First-principles data

rev-vdW-DF2 gives SiHI2 adsorbed on Si-terminated tetragonal MoSi2(112) precovered with 14.5 F per nm² (1.24 nm² cell) (remark: the surface itself rearranges; the layer rearranges into a higher form than its reference, and a lower one may exist; an adsorbed state may be short-lived; the layer has a lower arrangement that the search missed; may include a further rebuilding of the surface) a net atoms-in-molecules (AIM) charge of the adsorbate of 0.23 e, an adsorbate-induced work function change of -0.76 eV and a maximum harmonic vibrational wavenumber of the adsorbate of 2217 cm^-1. rev-vdW-DF2 predicts that MeCp-precovered Ir(111) (1.9 ligands/nm²) with adsorbed CH3OH (periodic surface cell of 1.61 square nanometres) has a net atoms-in-molecules (AIM) charge of the adsorbate of -0.07 e, an adsorbate-induced work function change of 0.10 eV and a maximum harmonic vibrational wavenumber of the adsorbate of 3319 cm^-1. rev-vdW-DF2 predicts that SiH3Cl on Si-terminated tetragonal WSi2(112) with 12.9 preadsorbed O atoms per nm² (periodic surface cell of 1.24 square nanometres) (remark: the surface itself rearranges; it may split as it lands; may include a further rebuilding of the surface) has a net atoms-in-molecules (AIM) charge of the adsorbate of 0.08 e, an adsorbate-induced work function change of -0.70 eV and a maximum harmonic vibrational wavenumber of the adsorbate of 2234 cm^-1. rev-vdW-DF2 gives RuCp2 adsorbed on Ru(10-15) precovered with 8.9 O per nm² (periodic surface cell of 1.69 square nanometres) (remark: the layer rearranges into a higher form than its reference, and a lower one may exist; an adsorbate's ring lies on the surface, and has nearly left its metal; the layer has a lower arrangement that the search missed; the search may have missed a lower arrangement of the layer) a net atoms-in-molecules (AIM) charge of the adsorbate of -0.12 e, an adsorbate-induced work function change of -0.79 eV and a maximum harmonic vibrational wavenumber of the adsorbate of 3136 cm^-1. rev-vdW-DF2 gives Al(CH3)2 adsorbed on I-precovered (5.7 nm⁻²) Al-terminated Al3Ta(110) (periodic surface cell of 1.4 square nanometres) (remark: an adsorbed state may be short-lived) a net atoms-in-molecules (AIM) charge of the adsorbate of 0.74 e, an adsorbate-induced work function change of -0.17 eV and a maximum harmonic vibrational wavenumber of the adsorbate of 3017 cm^-1. r2SCAN+rVV10 predicts that H2O2(ads) on clean Cu(100) (molecular adsorbate, areal density 0.99 nm⁻²) (remark: at best metastable, as a reacted form is lower in r2SCAN+rVV10) has a net QTAIM charge of the adsorbate of -0.06 e and a work function shift upon adsorption of -0.52 eV. rev-vdW-DF2 gives SiH3 on Co/Si-terminated CoSi(100) with 13.7 preadsorbed Si atoms per nm² (periodic surface cell of 1.17 square nanometres) a net atoms-in-molecules (AIM) charge of the adsorbate of 0.07 e, an adsorbate-induced work function change of 0.01 eV and a maximum harmonic vibrational wavenumber of the adsorbate of 2155 cm^-1. r2SCAN+rVV10 gives BCl3 on NH2-functionalized α-cristobalite SiO2(101) (4.9 NH2 per nm²) (molecular adsorbate, areal density 0.61 nm⁻²) (remark: the surface is metastable, as it has a lower form) a net QTAIM charge of the adsorbate of -0.09 e and an adsorption-induced vacuum level shift of 1.30 eV. rev-vdW-DF2 gives CHOH adsorbed on Mo(110) precovered with 2.3 (EtCp) per nm² (1.75 nm² cell) a net atoms-in-molecules (AIM) charge of the adsorbate of -0.84 e, an adsorbate-induced work function change of 0.07 eV and a maximum harmonic vibrational wavenumber of the adsorbate of 3551 cm^-1. r2SCAN+rVV10 predicts that SiMe3(NHSiMe3) adsorbed on aminated monoclinic HfO2(001), with 3.8 bridging NH2 and 3.8 bridging OH per nm² (molecular adsorbate, areal density 0.95 nm⁻²) (remark: the surface is metastable, as it has a lower form) has a net QTAIM charge of the adsorbate of -0.02 e and an adsorption-induced vacuum level shift of 0.10 eV. r2SCAN+rVV10 gives pyridine adsorbed on Ge(111), with one Cl on each top Ge atom (coverage 0.80 per nm², intact) a net QTAIM charge of the adsorbate of 0.03 e and an adsorption-induced vacuum level shift of -0.18 eV. r2SCAN+rVV10 predicts that EtOH adsorbed on bare amorphous Al2O3 (molecular adsorbate, areal density 0.90 nm⁻²) (remark: one small patch, and a learned potential made the glass; at best metastable, as a reacted form is lower in r2SCAN+rVV10) has a net QTAIM charge of the adsorbate of 0.00 e and an adsorption-induced vacuum level shift of -1.07 eV. rev-vdW-DF2 gives Si3H8* on CO-precovered Ni-terminated δ-Ni2Si(100) (cell axes ordered b < a < c, 5.7 CO per nm²) (periodic surface cell of 1.05 square nanometres) (remark: the layer rearranges into a higher form than its reference, and a lower one may exist; it may split as it lands) a net atoms-in-molecules (AIM) charge of the adsorbate of 0.09 e, an adsorbate-induced work function change of -0.37 eV and a maximum harmonic vibrational wavenumber of the adsorbate of 2203 cm^-1. rev-vdW-DF2 gives adsorbed Ni(CH3NC(CH3)NCH2) fragment on the Al-terminated (10-11) facet of Ni2Al3 a net atoms-in-molecules (AIM) charge of the adsorbate of -3.12 e, an adsorbate-induced work function change, one adsorbate per 1.21 nm² of -0.54 eV and a maximum harmonic vibrational wavenumber of the adsorbate of 3049 cm^-1. rev-vdW-DF2 predicts that CH3C(CH2)CH2 surface species on a NiAl(100) slab with aluminum termination has a net atoms-in-molecules (AIM) charge of the adsorbate of -1.97 e, an adsorbate-induced work function change, one adsorbate per 1.0 nm² of 0.13 eV and a maximum harmonic vibrational wavenumber of the adsorbate of 2963 cm^-1. rev-vdW-DF2 gives SiH3SiH2 adsorbed on Si-terminated NiSi2(111) precovered with 8.7 Cl per nm² (1.15 nm² cell) (remark: the surface itself rearranges; the layer rearranges into a higher form than its reference, and a lower one may exist) a net atoms-in-molecules (AIM) charge of the adsorbate of 0.26 e, an adsorbate-induced work function change of -0.26 eV and a maximum harmonic vibrational wavenumber of the adsorbate of 2195 cm^-1.